First-principles data

Calculations on tetragonal gadolinium orthoniobate (space group I4_1/a) with r2SCAN shifted to the HSE06 gap yield a refractive index at long wavelengths of 2.11, an electronic permittivity of 4.43, a refractive index at 589 nm of 2.15, a birefringence at long wavelengths of 0.076, a birefringence at 589 nm of 0.083 and a Abbe number of 37.

Calculations on Ca3GeS4 (space group Pmm2) with r2SCAN shifted to the HSE06 gap yield a refractive index at long wavelengths of 2.60, an electronic permittivity of 6.78, a refractive index at 589 nm of 2.82, a birefringence at long wavelengths of 0.259, a birefringence at 589 nm of 0.507 and an onset of direct absorption at 1 per μm of 1.64 eV.

Calculations on triclinic RaPuO4(OH)·H2O (space group P-1) with r2SCAN shifted to the HSE06 gap yield a refractive index at long wavelengths of 1.89, an electronic permittivity of 3.59, a refractive index at 589 nm of 1.95, a birefringence at long wavelengths of 0.242, a birefringence at 589 nm of 0.264 and a Abbe number of 22.

Calculations on monoclinic ordered ScPtSb0.5As0.5 (space group Pm) with r2SCAN shifted to the HSE06 gap yield a refractive index at long wavelengths of 4.26, an electronic permittivity of 18.1, a refractive index at 589 nm of 4.83, a birefringence at long wavelengths of 0.021, a birefringence at 589 nm of 0.076 and an onset of direct absorption at 1 per μm of 0.48 eV.

With r2SCAN shifted to the HSE06 gap, we obtain for monoclinic Ta2TeO8 (space group C2/m) a refractive index at long wavelengths of 1.90, an electronic permittivity of 3.60, a refractive index at 589 nm of 1.93, a birefringence at long wavelengths of 0.107, a birefringence at 589 nm of 0.117 and a Abbe number of 36.

With r2SCAN shifted to the HSE06 gap, we obtain for monoclinic Cd2P3I (space group C2/c) a refractive index at long wavelengths of 2.96, an electronic permittivity of 8.77, a refractive index at 589 nm of 3.40, a birefringence at long wavelengths of 0.049, a birefringence at 589 nm of 0.091 and an onset of direct absorption at 1 per μm of 2.35 eV.

With r2SCAN+rVV10 shifted to the HSE06 gap, we obtain for triclinic K3Gd(C2O4)3·3H2O (space group P-1) a refractive index at long wavelengths of 1.59, an electronic permittivity of 2.52, a refractive index at 589 nm of 1.60, a birefringence at long wavelengths of 0.135, a birefringence at 589 nm of 0.144 and a Abbe number of 53.

Calculations on tetragonal K7O2I2Br (space group I4/mmm) with r2SCAN+rVV10 shifted to the HSE06 gap yield a refractive index at long wavelengths of 1.68, an electronic permittivity of 2.83, a refractive index at 589 nm of 1.73, a birefringence at long wavelengths of 0.010, a birefringence at 589 nm of 0.008 and an onset of direct absorption at 1 per μm of 2.56 eV.

With r2SCAN+rVV10 shifted to the HSE06 gap, we obtain for monoclinic La2AgKBr8 (space group P2/m) a refractive index at long wavelengths of 1.85, an electronic permittivity of 3.42, a refractive index at 589 nm of 1.90, a birefringence at long wavelengths of 0.093, a birefringence at 589 nm of 0.107 and a Abbe number of 25.

With r2SCAN+rVV10 shifted to the HSE06 gap, we obtain for monoclinic C10H9Br4N3Pt (space group P2_1/m) a refractive index at long wavelengths of 2.13, an electronic permittivity of 4.53, a refractive index at 589 nm of 2.40, a birefringence at long wavelengths of 0.322, a birefringence at 589 nm of 0.741 and an onset of direct absorption at 1 per μm of 2.08 eV.

With r2SCAN+U shifted to the HSE06 gap, we obtain for orthorhombic neodymium manganite (space group Pnma) a refractive index at long wavelengths of 2.31, an electronic permittivity of 5.35, a refractive index at 589 nm of 2.52, a birefringence at long wavelengths of 0.125, a birefringence at 589 nm of 0.239 and an onset of direct absorption at 1 per μm of 2.49 eV.

With r2SCAN shifted to the HSE06 gap, we obtain for orthorhombic SnNa15Ge8P (space group Cmcm) a refractive index at long wavelengths of 3.78, an electronic permittivity of 14.3, a refractive index at 589 nm of 3.80, a birefringence at long wavelengths of 0.115, a birefringence at 589 nm of 0.760 and an onset of direct absorption at 1 per μm of 0.65 eV.

With r2SCAN+rVV10 shifted to the HSE06 gap, we obtain for monoclinic TaCsPS6 (space group P2_1/c) a refractive index at long wavelengths of 2.38, an electronic permittivity of 5.65, a refractive index at 589 nm of 2.58, a birefringence at long wavelengths of 0.178, a birefringence at 589 nm of 0.276 and an onset of direct absorption at 1 per μm of 2.64 eV.

Calculations on rhombohedral NpMg2LiO6 (space group R3) with r2SCAN shifted to the HSE06 gap yield a refractive index at long wavelengths of 2.05, an electronic permittivity of 4.22, a refractive index at 589 nm of 2.13, a birefringence at long wavelengths of 0.028, a birefringence at 589 nm of 0.035 and a Abbe number of 17.

Calculations on triclinic Fe(C3H6O)2(SCN)2 (space group P-1) with r2SCAN+rVV10 shifted to the HSE06 gap yield a refractive index at long wavelengths of 1.71, an electronic permittivity of 2.94, a refractive index at 589 nm of 1.75, a birefringence at long wavelengths of 0.364, a birefringence at 589 nm of 0.408 and a Abbe number of 25.

Calculations on monoclinic manganese(II) metaphosphate (space group C2/c) with r2SCAN+U shifted to the HSE06 gap yield a refractive index at long wavelengths of 1.61, an electronic permittivity of 2.59, a refractive index at 589 nm of 1.62, a birefringence at long wavelengths of 0.027, a birefringence at 589 nm of 0.028 and a Abbe number of 72. When MnP2O6 (amorphous) is measured, the refractive index is 1.577 (at 546.06 nm, melt-quenched glass).

Calculations on tetragonal NbCu2EuSr2O8 (space group I4/mcm) with r2SCAN shifted to the HSE06 gap yield a refractive index at long wavelengths of 2.33, an electronic permittivity of 5.43, a refractive index at 589 nm of 2.55, a birefringence at long wavelengths of 0.335, a birefringence at 589 nm of 0.518 and an onset of direct absorption at 1 per μm of 2.65 eV.

With r2SCAN+U+rVV10 shifted to the HSE06 gap, we obtain for trigonal NiBiRbCl6 (space group P312) a refractive index at long wavelengths of 1.82, an electronic permittivity of 3.31, a refractive index at 589 nm of 1.87, a birefringence at long wavelengths of 0.056, a birefringence at 589 nm of 0.064 and a Abbe number of 25.

Calculations on Ba2NiF6 (space group Cmce) with r2SCAN+U shifted to the HSE06 gap yield a refractive index at long wavelengths of 1.51, an electronic permittivity of 2.28, a refractive index at 589 nm of 1.52, a birefringence at long wavelengths of 0.008, a birefringence at 589 nm of 0.008 and a Abbe number of 74.

Calculations on PaVO4 (space group Cmmm) with r2SCAN shifted to the HSE06 gap yield a refractive index at long wavelengths of 2.14, an electronic permittivity of 4.59, a refractive index at 589 nm of 2.21, a birefringence at long wavelengths of 0.027, a birefringence at 589 nm of 0.020 and an onset of direct absorption at 1 per μm of 2.87 eV.

Calculations on rhombohedral Y6Sr7SF30 (space group R-3) with r2SCAN shifted to the HSE06 gap yield a refractive index at long wavelengths of 1.61, an electronic permittivity of 2.58, a refractive index at 589 nm of 1.62, a birefringence at long wavelengths of 0.004, a birefringence at 589 nm of 0.004 and a Abbe number of 64.

Calculations on triclinic C10H5FO3 (space group P-1) with r2SCAN+rVV10 shifted to the HSE06 gap yield a refractive index at long wavelengths of 1.92, an electronic permittivity of 3.68, a refractive index at 589 nm of 2.05, a birefringence at long wavelengths of 0.709, a birefringence at 589 nm of 0.918 and a Abbe number of 6.2.

With r2SCAN+rVV10 shifted to the HSE06 gap, we obtain for LaAtCl2 (space group P21/m) a refractive index at long wavelengths of 2.15, an electronic permittivity of 4.60, a refractive index at 589 nm of 2.23, a birefringence at long wavelengths of 0.088, a birefringence at 589 nm of 0.108 and a Abbe number of 19.

With r2SCAN shifted to the HSE06 gap, we obtain for monoclinic CaSbO2I (space group P2_1/m) a refractive index at long wavelengths of 2.10, an electronic permittivity of 4.43, a refractive index at 589 nm of 2.18, a birefringence at long wavelengths of 0.093, a birefringence at 589 nm of 0.112 and a Abbe number of 20.

Calculations on PbBeCrF6 (space group P1) with r2SCAN+U shifted to the HSE06 gap yield a refractive index at long wavelengths of 1.58, an electronic permittivity of 2.50, a refractive index at 589 nm of 1.60, a birefringence at long wavelengths of 0.005, a birefringence at 589 nm of 0.009 and a Abbe number of 44.

Calculations on triclinic Mo6LiCl13 (space group P-1) with r2SCAN+U shifted to the HSE06 gap yield a refractive index at long wavelengths of 2.24, an electronic permittivity of 5.04, a refractive index at 589 nm of 2.40, a birefringence at long wavelengths of 0.026, a birefringence at 589 nm of 0.035 and a Abbe number of 10.

Calculations on monoclinic CoFr4O4 (space group C2/m) with r2SCAN+U+rVV10 shifted to the HSE06 gap yield a refractive index at long wavelengths of 2.05, an electronic permittivity of 4.20, a refractive index at 589 nm of 2.17, a birefringence at long wavelengths of 0.289, a birefringence at 589 nm of 0.407 and an onset of direct absorption at 1 per μm of 2.89 eV.

With r2SCAN shifted to the HSE06 gap, we obtain for orthorhombic PdBi2O5 (space group Pnma) a refractive index at long wavelengths of 2.87, an electronic permittivity of 8.24, a refractive index at 589 nm of 2.54, a birefringence at long wavelengths of 0.734, a birefringence at 589 nm of 0.498 and an onset of direct absorption at 1 per μm of 1.46 eV.

With r2SCAN shifted to the HSE06 gap, we obtain for rhombohedral ZrTl3F7 (space group R3m) a refractive index at long wavelengths of 1.78, an electronic permittivity of 3.17, a refractive index at 589 nm of 1.82, a birefringence at long wavelengths of 0.051, a birefringence at 589 nm of 0.063 and a Abbe number of 28.

Calculations on trigonal ordered Cs1.5K0.5CdBr4 (space group P-3m1) with r2SCAN+rVV10 shifted to the HSE06 gap yield a refractive index at long wavelengths of 1.70, an electronic permittivity of 2.88, a refractive index at 589 nm of 1.73, a birefringence at long wavelengths of 0.053, a birefringence at 589 nm of 0.057 and a Abbe number of 31.

Calculations on SrLaAuS3 (space group P21/m) with r2SCAN+rVV10 shifted to the HSE06 gap yield a refractive index at long wavelengths of 2.56, an electronic permittivity of 6.54, a refractive index at 589 nm of 2.85, a birefringence at long wavelengths of 0.149, a birefringence at 589 nm of 0.333 and an onset of direct absorption at 1 per μm of 1.14 eV.

Calculations on tetragonal KIBr (space group I4/mmm) with r2SCAN+rVV10 shifted to the HSE06 gap yield a refractive index at long wavelengths of 2.06, an electronic permittivity of 4.24, a refractive index at 589 nm of 2.29, a birefringence at long wavelengths of 1.011, a birefringence at 589 nm of 1.456 and an onset of direct absorption at 1 per μm of 3.03 eV.